According to HSE06, Ge substituting for As (8-fold site) in Ca6As3O2 in Fmmm (1 in 9) has a density of states N(E) averaged over approximately E_F ± 0.4 eV of 0.401 states/eV per atom.

According to r2SCAN, Ru2MnAs in #225 has a density of states N(E) averaged over approximately E_F ± 0.2 eV of 0.574 states/eV per atom, an avg. Fermi velocity v_F of 3.380 10⁵ m/s, a spin polarisation near the Fermi level of 91.39 % and a largest on-site spin moment of 3.617 μ_B.

According to HSE06, the (100) surface plane of CrB-type scandium monosilicide in #63 (film thickness 7.9 Å) (remark: doubtful: it includes the strain energy of another functional's geometry) has a specific surface energy of 2.0 J/m2.

At the PBEsol level, the (100) surface of BaCrS2 in P4/nmm (4.5 Å film) shows a computed band gap of 0.0 eV.

At the PBEsol level, the (100) surface plane of BiSnAg in #107 (film thickness 6.7 Å) shows an E_vac − E_F of 4.1 eV.

According to r²SCAN+SOC, Sb-site Te (site 1 of 2) in Ga7As5Sb2 in #8 (substitution level 1/6) (remark: doubtful: it includes the strain energy of another functional's geometry) has an energy of substitution of 0.4 eV.

According to PBEsol, the (110) surface plane of ScRbCs2F6 in #225 (film thickness 9.9 Å) has an ionization energy of 7.2 eV.

At the HSE06 level, vanadium-site Zr (next to 1 Rh and 13 V) in RhV7 in #139 (substitution level 1/28) (remark: doubtful: it includes the strain energy of another functional's geometry) shows an energy of substitution of 1.8 eV.

At the PBEsol level, the (110) surface plane of RhW in #123 (film thickness 11.6 Å) shows a density of states N(E) averaged over approximately E_F ± 0.2 eV of 0.798 states/eV per atom.

According to PBEsol+SOC, TlRuF6 in #148 has a largest on-site spin moment of 2.038 μ_B and a largest magnitude of the atomic orbital moment μ_L of 0.037 μ_B.

According to r2SCAN, La-site Ba in IrLa in #194 (substitution level 1/16) has an energy of substitution of 1.8 eV.

At the r2SCAN level, Ni2Co2Fe in #166 shows a ΔH_f of 0.0 eV atom⁻¹.

According to GW (G₀W₀@r²SCAN), CaSr2BN3 in #123 has a computed band gap of 1.8 eV.

According to LDA, a neutral vacancy on the N sublattice (site 6 of 8) in ZnN6 in #5 (42-atom cell, Zn-rich growth conditions) (remark: doubtful: it includes the strain energy of another functional's geometry) has an E_f of 0.7 eV.

According to r2SCAN, the (0001) surface plane of Ru3Ta in #166 (film thickness 21.9 Å) has a density of states N(E) averaged over approximately E_F ± 0.2 eV of 1.008 states/eV per atom.

At the HSE06 level, Cd7MnAs16 in #5 (intermediate pair) shows a minimum distance between the two manganese atoms of 4.692 Å.

At the HSE06 level, a neutral vacancy on the O sublattice (site 4 of 6) in MnRbO2 in #2 (supercell of 24 atoms) (remark: not the ground state; doubtful: the run may have ended in a false, metastable or unconverged electronic or spin state) shows an avg. 1NN radial relaxation around the defect (+ outward, − inward) of 0.043 Å and a maximum host-atom displacement of 0.139 Å.

According to LDA, SrMgSn in Pnma (remark: doubtful: it includes the strain energy of another functional's geometry) has a ΔH_f of -0.6 eV atom⁻¹.

According to PBEsol, Ga3Al2N2P3 in Cm has a mean atomic volume of 16 Å3/atom.

According to PBEsol+DMFT, Co2LaBaO5 in #123 has a computed band gap of 0.0 eV.

According to r²SCAN+SOC, the (0001) surface of Sc4Ir2Si in R-3m (14.6 Å film) has a density of states N(E) averaged over approximately E_F ± 0.2 eV of 0.452 states/eV per atom.

At the r²SCAN+D3(BJ)-ATM level, Ba3Se2Po in #164 shows a ΔH_f of -2.2 eV atom⁻¹.

According to r²SCAN+rVV10, CoRhMnSi in #216 has a total magnetic moment per atom of 1.3 μ_B/atom.

At the PBEsol+DMFT level, Ga3Mn in #136 shows a largest paramagnetic-state d-shell local moment at long times of 0.820 μ_B, a maximum instantaneous local moment of a d shell of 2.051 μ_B and a quasiparticle mass enhancement 1/Z of 1.858.